## a shorted capacitor of wurtzite Zn0.67Mg0.33O (0001) between Zr-ended ZrB2(0001) electrodes, 8 cation planes thick, ordered alloy with zigzag chains of the rarer cation, AlB2-type ZrB2 strained to fit the film, single domain, at the interface that the polarization points toward
r2SCAN+rVV10 results
remark: not checked against measurements; an interface reacted
surface density of contacts between the film's O and the electrode's Zr: 33.0 per nm²
length of the shortest contact between oxygen in the film and zirconium in the electrode: 2.21 angstrom
average O(film)–Zr(electrode) contact distance: 2.23 angstrom
surface density of contacts between the film's Mg and the electrode's Zr: 11.0 per nm²
length of the shortest contact between magnesium in the film and zirconium in the electrode: 3.72 angstrom
average Mg(film)–Zr(electrode) contact distance: 3.73 angstrom